crystal & symmetry & method & total magnetic moment per atom [μ_B/atom] \\
\hline
manganese telluride & Fm-3m, #225 & DFT-PBEsol & 2.05 \\